Computed values

## interstitial Sr atom in sp²-bonded a-BN, charge state +2, ground-state site in each structural model, averaged over models
DFT-r2SCAN results
remark: the glass is a bond-switching model
q_Bader(Sr): 1.65 e
total spin moment of the cell: 0.0 μB

## hexagonal La2O3 [P-3m1], Si on La's site next to Sr on La's site, charge -2, atom: Sr with 7 O at 2.44 to 3.03 Å, part of the defect
DFT-r2SCAN results
QTAIM atomic charge of Sr in the ground state: 1.58 e

## SrF2 [Fm-3m], cubic fluorite phase
DFT-r2SCAN results
Bader charge of Sr on the site beside 8 F: 1.72 e
Bader charge of F on the site beside 4 Sr and 6 F: -0.86 e